First-principles data

## B2Al4N3As3 (space group P3m1, no. 156)
r2SCAN+rVV10+SOC results
formation energy per atom: -0.37 eV per atom

## Zn3Pt2Sr (space group P6/mmm, no. 191)
MS-PBEl results
formation energy per atom: -0.58 eV per atom

## Mg2Cd3S4Se (space group Imm2)
MS1 results
remark: doubtful: it includes the strain energy of another functional's geometry
formation energy per atom: -0.99 eV per atom

## ZnPb2SSe2 (space group P3m1, no. 156)
PET-MAD-S 1.6 (machine-learned potential) results
formation energy per atom: -0.59 eV per atom

## VCdAg2S2Te2 (space group Fmm2, no. 42)
r2SCAN results
formation energy per atom: -0.43 eV per atom

## SnCdF6 (space group Fm-3m, no. 225)
MS1 results
formation energy per atom: -2.35 eV per atom

## NaLuRuH6 (space group F-43m)
AM05 results
formation energy per atom: -0.53 eV per atom

## PdTiGe (space group P-62m, no. 189)
optB88-vdW results
remark: doubtful: it includes the strain energy of another functional's geometry
formation energy per atom: -0.57 eV per atom

## ZrSn2S6 (space group R-3)
rVV10 results
formation energy per atom: -0.82 eV per atom

## Cd4PbTe4Se (space group Imm2, no. 44)
r2SCAN results
formation energy per atom: -0.53 eV per atom

## Cu4CaAs2 (space group R-3m, no. 166)
MACE-MPA-0 (machine-learned potential) results
formation energy per atom: -0.35 eV per atom

## SnAg2CuTe4 (space group I-42m, no. 121)
TM results
remark: doubtful: it includes the strain energy of another functional's geometry
formation energy per atom: 0.00 eV per atom